Task: estimate the SCAN result for Ba1 Ge5 Ir3 La1 (P4mm, No. 99).
Answer: average volume per atom 19.6 Å3/atom